* orthorhombic MnPd$_4$Pt [Cmmm, no. 65]: r2SCAN + spin-orbit coupling orbital moments (spins along b, Mn) 0.019 μB, orbital moments (spins along b, Pt) 0.060 μB, orbital moments (spins along a, Mn) 0.019 μB, orbital moments (spins along a, Pt) 0.118 μB